DFT results

We ran DFT-PBE on TiRuSi [Pnma] and found that its average DOS within approximately ±0.4 eV of the Fermi level is 0.612 states/eV per atom.

We ran DFT-PBEsol on In4Ga2Al3Sb3As6 [Cm] and found that its mixing enthalpy with respect to P3m1 Ga2AlSbAs2 and P3m1 In2AlSbAs2 is 2.174 meV/atom.

When CdHg3SeTe3 [Cm] is calculated with PET-OMat-S+D3(BJ) (machine-learned potential), the ΔH_f is -0.2 eV atom⁻¹.

We ran LAK on LaYGa2O6 [I-42m] (remark: doubtful: it includes the strain energy of another functional's geometry) and found that its mixing enthalpy with respect to I4/mcm LaGaO3 and I4/mcm YGaO3 is 1.406 meV/atom.